Within r2SCAN on r2SCAN+rVV10 geometries, an O atom (in C3H9OSi; bonded to C and Si; accepting an H bond from O) of the adsorbed product of the step O-SiMe3* + H2O2 → O-SiMe2(OMe)* + H2O (earlier: SiMe3(NMe2) binds at O-H and loses NMe2 as HNMe2) on α-cristobalite SiO2(101) surface with 4.9 single silanol groups per nm² (coverage 0.61 per nm²) (remark: the product may have lower forms) is found to have a ground-state Bader charge of O of -1.38 e, a final-state Bader charge of O, including the core-hole charge of -0.78 e and a number of electrons gained by the adsorbate on core-hole formation from Bader analysis, which overestimates the charge transfer of 0.10. An O atom (bonded to C and Si, and to Hf of the surface) of intact adsorbed SiMe3(OEt) on amorphous HfO2 surface at a coverage of 6.7 OH per nm² (coverage 0.84 per nm²) was studied in r2SCAN on r2SCAN+rVV10 geometries (remark: one small patch, and a learned potential made the glass), where its ground-state Bader charge of O equals -1.38 e, its final-state Bader charge of O, including the core-hole charge equals -0.81 e and its number of electrons gained by the adsorbate on core-hole formation from Bader analysis, which overestimates the charge transfer equals 0.12.